Computed values

crystal; symmetry; case; functional; remark; result
Bi₂CuCoO₆; Cm, monoclinic; -; r2SCAN+U+rVV10; -; "highest magnetic moment on any atom 1.71 Bohr magnetons; μ_0M_s 0.00 T; energetic preference for ferromagnetism over the lowest-lying alternative ordering -1.8 meV per magnetic atom"
Gd₂SnO₄; P2₁/m, monoclinic; -; r2SCAN+rVV10; -; volume 17.2 Å^3/atom
MgCr(CO3)2; P-1; -; r2SCAN+U+rVV10; the magnetic order is undecided; "highest magnetic moment on any atom 2.90 Bohr magnetons; μ_0M_s 0.00 T"
GeV2O7; P-421m; -; r2SCAN+rVV10; -; magnetic moment per atom 0.00 μB per atom
Co₂Al; Pnma, orthorhombic; no spin; r²SCAN; -; "mass density 7.31 g/cc; E_coh 4.42 eV atom⁻¹; DOS at E_F 1.136 per eV per atom"
GdTaO4; P2/c; -; r²SCAN; -; ΔH_f -3.51 eV atom⁻¹
CuCrO(AsO₄); C2/c, monoclinic; -; r²SCAN; -; ΔH_f -1.51 eV atom⁻¹
Y2Mn3Ni; P63/mmc; -; r²SCAN; -; "highest magnetic moment on any atom 3.74 Bohr magnetons; μ_0M_s 0.32 T; modulus of the electron spin polarization P(E_F) 23 %; energetic preference for ferromagnetism over the lowest-lying alternative ordering -86 meV per magnetic atom"
Mo₄Ir₅Ge; P4/mmm, tetragonal; -; r²SCAN; -; volume 15.3 Å^3/atom
Mg₁₃Rh(CN₂)₁₄; P-3m1, trigonal; j: 0.1, double counting: fixed, bands: pbesol, kelvin: 600; PBEsol+DMFT at 600 K with J = 0.1 eV and a fixed double counting; -; DMFT magnetic-ion character of the band-edge states (lesser of the two edge values, 0 if there is no gap or a broad band defines it) 0.00 %
NaCaSb; P-62m, hexagonal; -; derived from the RPA on a second structure type (on r2SCAN's orbitals); -; absolute RPA energy difference relative to the ZrBeSi-type structure 7 meV per atom
Y₂MnAl₃; R-3m, rhombohedral; -; r²SCAN; -; "shear modulus of elasticity 61 GPa; Young modulus 145 GPa"
AlNbO3; P2/c; -; r²SCAN; -; volume 10.0 Å^3/atom
NbAuSn₂; P3₁, trigonal; -; the learned potential PET-MAD, at its own relaxed structure and not DFT's; -; "volume after relaxation with a machine learning potential 21.19 Å^3/atom; E_f (MLIP energies, MLIP-relaxed geometries) -0.150 eV atom⁻¹; ΔE_MLIP vs. competing phases (all phases MLIP-relaxed) -4 meV per atom"
GeMo₂N₄; Pnnm, orthorhombic; -; r²SCAN; -; ΔH_f -0.33 eV atom⁻¹
PtMoO5; P-1; -; r2SCAN+rVV10; -; volume 11.1 Å^3/atom
LiAg₃Hg₂Ge₂Te₈; P-4, tetragonal; -; r2SCAN+rVV10; -; "mass density 6.28 g/cc; energy above the lowest-energy combination of other phases 15 meV per atom; E_coh 2.73 eV atom⁻¹"
CaMg₃Te₄; P4/mmm, tetragonal; -; r2SCAN+rVV10; -; calculated band-gap energy 0.81 eV
InAlSnO4; P4/nmm; -; r2SCAN+rVV10; -; volume 15.3 Å^3/atom
LaAl₃Te₆; Cc, monoclinic; -; r2SCAN+rVV10; -; volume 33.5 Å^3/atom
FeScGeSe₅; P-1, triclinic; -; r2SCAN+rVV10; -; "highest magnetic moment on any atom 3.30 Bohr magnetons; μ_0M_s 0.00 T; energetic preference for ferromagnetism over the lowest-lying alternative ordering -328 meV per magnetic atom"
α-MgAgSb; -; -; r2SCAN+rVV10; -; "mass density 6.36 g/cc; E_coh 2.85 eV atom⁻¹"
Ti₁₁S₂; C2/m, monoclinic; -; r²SCAN; -; "mass density 4.65 g/cc; energy above the lowest-energy combination of other phases 47 meV per atom; E_coh 4.94 eV atom⁻¹; DOS at E_F 0.99 per eV per atom"
Ti₂MnGa₅; P4/mmm, tetragonal; -; PBEsol; -; "mass density 7.24 g/cc; energy above the lowest-energy combination of other phases 3 meV per atom; DOS at E_F 0.33 per eV per atom"